Simulation summary

We ran DFT (r2SCAN) on the 12 O atoms (those within 4 Å of the defect) at an O vacancy (charge +2; the missing O was bonded to 2 In, 1 Ga and 1 Zn; nearest metals Ga at 2.1 Å, In at 2.2 Å, In at 2.7 Å, Zn at 2.9 Å and Ga at 3.1 Å) in reduced-density amorphous InGaZnO4 (ρ = 4.75 g cm⁻³) (remark: not checked against measurements; a learned potential made the glass; includes a lasting rearrangement of the glass; without the cell's charged background, about 0.2 eV higher per unit of positive charge) and found that its mean initial-state O 1s binding-energy shift (relative to the same atoms without the defect) is 0.35 eV.